r²SCAN with HSE06 band edges predicts that Li on Mg's site in BaMgF4 [Cmc21] has a luminescence band width at 300 K for capture of an electron by the defect with charge 0 of 1.01 eV.
r²SCAN+rVV10 with HSE06 band edges predicts that Se substituting for Cl (Se(Cl)) in tetragonal bismuthyl chloride has a luminescence band width at 300 K for capture of an electron by the defect with charge 0 of 0.46 eV.
r²SCAN with HSE06 band edges gives a native W interstitial (W(i)) in ScWN3 [R3c] (remark: further charges may be stable) a free-to-bound emission linewidth at 300 K (hole capture in charge state +4) of 0.47 eV.
r²SCAN with HSE06 band edges gives F on O's site in KMgP3O9 [P-6c2] (site 12l at 0.07 0.41 0.12) a free-to-bound emission linewidth at 300 K (hole capture in charge state -1) of 0.91 eV.
r²SCAN+rVV10 with HSE06 band edges gives a Ga-on-Se antisite defect (Ga(Se)) in chalcopyrite silver gallium diselenide [I-42d] (remark: further charges may be stable) a free-to-bound emission linewidth at 300 K (hole capture in charge state 0) of 0.25 eV.
r²SCAN with HSE06 band edges gives Li substituting for Cd (Li(Cd)) in K3Cd2SbO6 [C2/m] (remark: further charges may be stable) a luminescence band width at 300 K for capture of an electron by the defect with charge 0 of 0.63 eV.
r²SCAN with HSE06 band edges gives Li substituting for Ca (Li(Ca)) in beta-C2S (at (0.3, 0.66, 0.57) on a 4e lattice site) (remark: further charges may be stable) a luminescence band width at 300 K for capture of an electron by the defect with charge 0 of 0.86 eV.
r²SCAN with HSE06 band edges predicts that an O monovacancy (V(O)) in Y3ONS2 [C2/m] (remark: further charges may be stable) has a free-to-bound emission linewidth at 300 K (hole capture in charge state +1) of 0.50 eV.
r²SCAN with HSE06 band edges gives a Sr-on-Zn antisite defect (Sr(Zn)) in Sr2ZnN2 [I4/mmm] a luminescence band width at 300 K for capture of an electron by the defect with charge +1 of 0.38 eV.
r²SCAN with HSE06 band edges gives Al substituting for Ti (Al(Ti)) in TiGe2O6 [C2/c] a luminescence band width at 300 K for capture of an electron by the defect with charge 0 of 0.72 eV.
r²SCAN with HSE06 band edges gives N on O's site in Rb2Bi2(SeO3)3F2 [Cm] (site 2a at 0.94 0 0.42) a luminescence band width at 300 K for capture of an electron by the defect with charge 0 of 0.65 eV.
r²SCAN with HSE06 band edges predicts that a Ga-on-Ge antisite defect (Ga(Ge)) in MgGa2GeN4 [I-42m] (remark: further charges may be stable) has a luminescence band width at 300 K for capture of an electron by the defect with charge 0 of 0.44 eV.